We ran DFT-PBEsol on Li2GeWO6 [P4/m] and found that its lowest zone-center optical phonon frequency (negative if imaginary) is -196.2 cm^-1.
We ran MACE-MPA-0 (machine-learned potential) on FeCoW2O8 [P2] and found that its lowest zone-center optical phonon frequency (negative if imaginary) is 87.67 cm^-1.
We ran PET-MAD-S 1.6 (machine-learned potential) on hexagonal diamond silicon and found that its lowest zone-center optical phonon frequency (negative if imaginary) is 118.9 cm^-1.
We ran DFT-PBEsol on InAlO3 [Pm-3m] (with the lattice vectors of LaAlO3) and found that its lowest zone-center optical phonon frequency (negative if imaginary) is -308.6 cm^-1.
When MgY2NiAu [Cmmm] is calculated with PET-OMat-S (machine-learned potential), the lowest zone-center optical phonon frequency (negative if imaginary) is 47.57 cm^-1.
We ran rVV10 on PtS2 (platinum disulfide) [P-3m1] (ε_biax = -1% in the (0001) plane) and found that its lowest zone-center optical phonon frequency (negative if imaginary) is 275.7 cm^-1.
We ran PET-OMat-S (machine-learned potential) on Pd2Au3Bi2Si3 [P2/m] (remark: doubtful: it relaxed to a cell whose proportions differ from the given one's by over 8%) and found that its lowest zone-center optical phonon frequency (negative if imaginary) is -81.24 cm^-1.
We ran PET-MAD-S 1.6 (machine-learned potential) on GeSi3 [P-4m2] (ε_biax = -1% in the (100) plane) and found that its lowest zone-center optical phonon frequency (negative if imaginary) is 135.7 cm^-1.